Simulation summary

Q: What does LAK on r²SCAN geometries give for an O atom (bonded to 1 In, 1 Ga and 1 Zn; 3.29 Å from the defect) at interstitial H (charge -1; as a hydroxyl; nearest metals Zn at 2.6 Å, In at 2.7 Å, Ga at 2.7 Å, Zn at 2.8 Å and Ga at 2.9 Å) in low-density non-crystalline InGaZnO4 (mass density 4.75 g/cm³) (remark: such values missed their lab check; a learned potential made the glass; metals trap two of the electrons, and in HSE06 such forms are almost never as stable as charge +1; includes a lasting rearrangement of the glass)?
A: The ¹⁷O quadrupole coupling constant (C_Q) is 4.62 MHz.